DFT results

* Tl2HfCl6 in Fm-3m: HSEsol calculated min. direct gap 5.16 eV, bandgap calculated with spin–orbit coupling (SOC) 4.86 eV, calculated density 5.41 g/cm^3, energy above the convex hull of competing phases 6 meV per atom; vs experiment: density = 5.25 g/cm³
* Ba3Sn2O5(OH)4 in C2/m: r2SCAN+rVV10 atomic volume 12 Å³ per atom
* Mn3Cd2O8 in R-3m, No. 166: r²SCAN calculated density 5.83 g/cm^3, energy above the convex hull of competing phases 22 meV per atom, E_coh 4.49 eV atom⁻¹
* Co2NiB3 in P21/m: r²SCAN magnetic moment 0.0 μB/atom